Hf in place of one Al atom 1.1 Å below the Al-terminated Al3Ti(110) surface; rev-vdW-DF2; height of Hf above the clean surface's top atoms -1.24 Å; displacement of Hf from the lattice site 0.14 Å; distance from Hf to the nearest Ti 2.77 Å; distance from Hf to the nearest Al 2.85 Å; Bader charge of Hf 0.39 e; largest displacement of a host atom 0.11 Å
one Hf dopant at a first-layer Ru lattice site of the Ru(0001) slab; rev-vdW-DF2; height of Hf above the clean surface's top atoms 0.32 Å; displacement of Hf from the lattice site 0.32 Å; distance from Hf to the nearest Ru 2.78 Å; Bader charge of Hf 1.34 e; largest displacement of a host atom 0.06 Å
single Hf-for-Mo substitution 0.6 Å under the terminating Si plane of Mo3Si(110); rev-vdW-DF2; height of Hf above the clean surface's top atoms -0.34 Å; displacement of Hf from the lattice site 0.23 Å; distance from Hf to the nearest Si 2.67 Å; distance from Hf to the nearest Mo 2.70 Å; Bader charge of Hf 1.30 e; largest displacement of a host atom 0.12 Å
Hf substituting for one Mo atom 0.7 Å beneath the stepped Mo(321) surface; rev-vdW-DF2; height of Hf above the clean surface's top atoms -0.46 Å; displacement of Hf from the lattice site 0.29 Å; distance from Hf to the nearest Mo 2.78 Å; Bader charge of Hf 0.93 e; largest displacement of a host atom 0.14 Å
one Hf dopant at a first-layer Ir lattice site of the Ir(111) slab; rev-vdW-DF2; height of Hf above the clean surface's top atoms 0.25 Å; displacement of Hf from the lattice site 0.25 Å; distance from Hf to the nearest Ir 2.77 Å; Bader charge of Hf 1.64 e; largest displacement of a host atom 0.04 Å
one Hf dopant at a first-layer Pd lattice site of the Pd(111) slab; rev-vdW-DF2; height of Hf above the clean surface's top atoms -0.10 Å; displacement of Hf from the lattice site 0.10 Å; distance from Hf to the nearest Pd 2.66 Å; Bader charge of Hf 1.63 e; largest displacement of a host atom 0.05 Å
(112) slab of tetragonal WSi2 with one Hf atom substituted at the W site 3.1 Å below its Si-terminated surface; rev-vdW-DF2; height of Hf above the clean surface's top atoms -2.95 Å; displacement of Hf from the lattice site 0.19 Å; distance from Hf to the nearest Si 2.69 Å; distance from Hf to the nearest W 3.08 Å; Bader charge of Hf 1.22 e; largest displacement of a host atom 0.70 Å